Within r²SCAN, PbGe3 (P-4m2) (-0.5% biaxial strain in the (110) plane) is found to have a strain normal to the (110) plane of 0.430 %.